Task: estimate the LDA result for a (001)-oriented surface of T-YNbO4 (8.2 Å thick).
Answer: EA 3.8 eV

Task: estimate the GGA-PBEsol result for a (010)-oriented surface of BaScCuSe3 (No. 11) (6.0 Å thick).
Answer: EA 3.6 eV

Q: What does LDA give for a (001)-oriented surface of BaSe3 (No. 63) (8.8 Å thick)?
A: The EA is 4.0 eV.

Q: What does r2SCAN+rVV10 give for a (010)-oriented surface of Mg2ZnO3 (No. 65) (12.7 Å thick)?
A: The EA is 2.4 eV.